Formula, Symmetry, Theory, E_f [eV per atom], experiment
orthorhombic CoAlSi, Cmce, r²SCAN, -0.34, -
FeTaO4, P2/c, r2SCAN+U, -2.59, -
trigonal Cs3Sn2HO3, P-3m1, vdW-DF3-opt2, -1.24, -
trigonal NaCuCdSe2, P3m1, r²SCAN, -0.74, -
monoclinic LaCdAs2, P21/m, r2SCAN+rVV10, -0.90, -
Sr2Ag2C12Se3, P3, r2SCAN+rVV10, -0.46, -
monoclinic CaCoFe2O6, C2, r²SCAN, -1.82, -
MgBeF4, Cmcm, GGA-PBE, -3.35, -
B2 KCl, Pm-3m, r2SCAN+rVV10, -2.26, "KCl (NaCl type, Fm-3m): formation enthalpy = -104.4 kcal/mol (298 K)"
tetragonal Sr2FeTaO6, I4/m, r2SCAN+U, -3.02, -
CsZn4As3, P4/mmm, r2SCAN+rVV10, -0.40, -
trigonal YbZn2Sb2, P-3m1, r2SCAN+rVV10, -0.53, -